DFT results

Calculations on a Ga atom (bonded to 4 O at 1.81 to 1.87 Å) (the lower in coupling of 2 such) in In-Ga-Zn oxide (amorphous, 3:1:1 metal atomic ratio) (defect-free, quenched sample 3) with LAK on r²SCAN geometries (remark: such values missed their lab check; a learned potential made the glass) yield a ⁷¹Ga NMR quadrupolar coupling parameter C_Q of -11.8 MHz.

Calculations on gaseous HF (name: hydrogen fluoride) with binary-encounter-Bethe (BEB) theory on Hartree-Fock orbitals with an ωB97M-V threshold (remark: not checked against measurements) yield a σ_max (total electron-impact ionization) of 1.69 Å² and an electron impact energy at maximum σ_ion of 116 eV.

With PBEsol ΔSCF on r²SCAN+rVV10 geometries, we obtain for a C atom (bonded to 3 H, and to Si of the surface) of intact adsorbed AlMe3 on dehydrated amorphous SiO2 surface exposing strained silicon atoms and bearing 1.4 free OH groups per square nanometer (coverage 0.69 per nm²) (remark: not checked against measurements; one small patch, and a learned potential made the glass; the surface is metastable, as it has a lower form; partly dissociated, with a bond stretched by over 18%; at best metastable, as a reacted form is lower) a C 1s BE shift from the vapor-phase AlMe3 value for C with bonds to 3 H and Al of 1.00 eV.

Calculations on (0001)-oriented wurtzite Al0.67Sc0.33N between shorted (111)-oriented platinum electrodes (8 cation planes thick, ordered alloy with zigzag chains of the rarer cation, at +1% biaxial strain, fcc Pt strained to fit the film, abrupt single-domain model, at the interface that the polarization points toward) with r²SCAN+rVV10 (remark: not checked against measurements) yield an areal density of Al(film)–Pt(electrode) contacts of 14.2 per nm², a closest Al(film)···Pt(electrode) contact of 2.52 Å, an average contact length d_avg from aluminum in the film to platinum in the electrode of 2.78 Å, an areal density of Sc(film)–Pt(electrode) contacts of 14.2 per nm², a closest Sc(film)···Pt(electrode) contact of 2.66 Å and an average contact length d_avg from scandium in the film to platinum in the electrode of 3.16 Å.

With r²SCAN, we obtain for missing oxygen atom in amorphous In-Ga-Zn oxide with In, Ga and Zn in the atomic ratio 1:3:2 (mean over samples, Fermi level at the conduction band minimum, against ½O2) (remark: a learned potential made the glass; not checked against measurements) a formation energy at the most stable site in charge state +2 of 2.53 eV and a formation energy at the most stable site in charge state 0 of 2.77 eV.

With transition-state theory on rev-vdW-DF2//r²SCAN+rVV10, we obtain for the ligand transfer F* + HCl → Cl* + HF, which hands Cl to a top Zr atom (originally bonded to 6 F) on β-ZrF4 (100) surface (1.54 nm² cell) (remark: r2SCAN+rVV10 missed its lab check on barriers; a barrierless path may exist; the products lie above the transition state) a log10 of the rate per vacant site in s⁻¹ for barrier crossing from the gas phase, 1 Torr and 150 °C of 1.7, a log10 of the rate per vacant site in s⁻¹ for barrier crossing from the gas phase, 1 Torr and 250 °C of 1.8, a log10 of the rate per vacant site in s⁻¹ for barrier crossing from the gas phase, 1 Torr and 350 °C of 1.9, a log10(k/s⁻¹) from the adsorbed state at 150 °C of 7.1, a log10(k/s⁻¹) from the adsorbed state at 250 °C of 8.1 and a log10(k/s⁻¹) from the adsorbed state at 350 °C of 8.9.

Calculations on hexafluoroacetylacetone (enol) adsorbed on pristine Ru(0001) (1.01 nm² cell) with optB88-vdW//r²SCAN+rVV10 (remark: not checked against measurements) yield an adsorption energy for molecular (undissociated) adsorption, negative if favourable of -2.22 eV.

Calculations on a free-standing (0001) film of 4 cation layers cut from hexagonal (P-3m1) La2O3 (indexed on a 3.9 × 3.9 × 6.1 Å cell, in-plane lattice relaxed, with areas as cut, bare) with r²SCAN+rVV10 (remark: not checked against measurements) yield a specific surface energy (mean of both faces) of 0.92 J/m², an energy relative to the bulk hexagonal (P-3m1) phase of 381.7 meV per cation and an abs(E_vac(top face) − E_vac(bottom face)) of 0.01 eV.

With r²SCAN, we obtain for Ga2O3 (gallium oxide) in C2/m (β-gallia-type structure, axes b < c < a, β = 104°, in uniaxial strain normal to (100), lateral lattice held) a lowest phonon frequency at 6% tensile strain (small-supercell wavevectors, translational modes excluded, negative if imaginary) of 3.18 THz and a lowest phonon frequency at 7.5% tensile strain (small-supercell wavevectors, translational modes excluded, negative if imaginary) of 2.92 THz.

With HSE06-D3(BJ)//r²SCAN+rVV10, we obtain for the etch step F2(g) → F (on a further Si and a further Si) + F (on a further Si), with the surface's Si-Si parted (the first reaction of F2 near the Si-Si back bond of (*Si)SiF3; once the site has reacted with 2 F2; Ge in place of one of the site's Si neighbours) on F-terminated Si(100)-(2×1), one F per dimer atom (1.18 nm² cell) (remark: not checked against measurements) an adsorption energy before reaction (negative if bound) of -0.05 eV.

With LDA, we obtain for a 4-layer stack of H-MoTe2 in AbA BaB AbA BaB stacking (sites lettered from the bottom, anions in capitals) (remark: not checked against measurements) an in-plane lattice constant held at the single-layer value of 3.465 Å, an electrostatic potential difference (vacuum above minus vacuum below) of 0.0 mV and a vertical 2D polarization (up is positive) of 0.000 pC/m.

With transition-state theory on rev-vdW-DF2//r²SCAN+rVV10, we obtain for the reaction SiH2(NEt2)2 → SiH(NEt2)2* + H* (SiH2(NEt2)2 = bis(diethylamino)silane) at a full inhibitor layer of aniline (bound by aniline → C6H6N* + ½ H2; 2.6 per nm²), less one molecule per cell, on pristine Mo(110) (1.54 nm² cell, gas at 10 Pa) (remark: not checked against measurements; assumes that the H is carried off; with estimated vibrations) a lg(r_net / s⁻¹) per site, competing pathways excluded, T = 150 °C of 4.3, a lg(r_net / s⁻¹) per site, competing pathways excluded, T = 250 °C of 4.2 and a lg(r_net / s⁻¹) per site, competing pathways excluded, T = 350 °C of 4.2.

With HSE06//r²SCAN+rVV10, we obtain for the reaction 1/2 F2(g) → F(surface) on initially bare Si0.5Ge0.5(100), with buckled dimers (p(2×2)), after adsorbing 16.3 F per nm² (1.23 nm² cell) (remark: r2SCAN+rVV10 missed its lab check on metals; a rebuilt layer, which a real surface needn't reach; one random arrangement of the alloy) a coverage-averaged reaction energy, 0 → this coverage of -4.24 eV and a ΔEr averaged over the coverage interval starting at 13.1 nm⁻² and ending at this coverage of -4.10 eV.

With transition-state theory on r²SCAN+rVV10, we obtain for the reaction [C5HF6O2]* + RuO4 → [C5HF6O2]O2RuO2* at a full inhibitor layer of hexafluoroacetylacetone (enol) (bound by Hhfac + NH2* → C5HO2F6* + NH3; 1.7 per nm²) on amorphous Si3N4 with 4.3 NH2 and 4.3 NH per nm² (1.16 nm² cell, gas at 10 Pa) (remark: not checked against measurements; its edge-sharing tetrahedra may be unusually reactive; one patch of a glass that a learned potential made; the slab has a lower form; with estimated vibrations) an activation energy of the reaction from the adsorbed state, from the local Arrhenius slope at 250 °C of 0.48 eV, a log10 of the prefactor of the reaction from the adsorbed state in s⁻¹ at 250 °C of 11.8, a common logarithm of the forward reaction rate coefficient (per second, from the adsorbed state) at 250 °C of 7.2 and a log10 of the forward turnover frequency in s⁻¹ at 250 °C, neglecting the reverse reaction of -0.3.

Calculations on Si–Si scission by aqueous N(CH3)4⁺/OH⁻ in SiH2(SiH3)-SiH3 (Si cluster model) (3 further explicit waters, etchant at 1 mol/L, its parts already together, associative path) with LC-ωPBE-D3(BJ)/SMD//B3LYP-D4 (remark: this method missed its lab check) yield an effective activation Gibbs energy at 25 °C (maximum rise above the lowest preceding minimum, reactants included) of 69.4 kJ mol⁻¹ and a log10 of the per-bond transition state theory rate in s⁻¹ at 25 °C with 1 M preformed etchant complex of 0.6.

With rev-vdW-DF2, we obtain for Sn(NMe2)4 adsorbed on TiN(111), with a full layer of O in the places of the next N, and H on one O in three (coverage 1.08 per nm², intact) (remark: not checked against measurements; an idealized termination; at best metastable, as a reacted form is lower in r2SCAN+rVV10) an adsorption energy (negative if bound) of -0.71 eV.